## clean Mo(110) surface, Cl atom (bonded to 3 Mo of the surface; one of 2 alike) of the adsorbed product of the step TiCl3* → TiCl2* + Cl* (earlier: TiCl4 dissociates at its bond to Cl), surface coverage 0.89 nm⁻²
r²SCAN+rVV10 results
remark: the product may have lower forms
smallest r(Cl–Mo) to a substrate atom: 2.51 angstrom
longest Cl–Mo(surf) bond length: 2.58 angstrom
height above the topmost non-hydrogen atom of the adsorbate-free surface: 2.0 angstrom